Computed values

Sn in P63/mmc | GFN1-xTB (tight binding) | ΔE vs. the cubic diamond phase 22.17 meV per atom
C in P43212 | AIREBO (force field) (remark: doubtful: it relaxed to a cell whose proportions differ from the given one's by over 8%) | ΔE vs. the cubic diamond phase 1055 meV per atom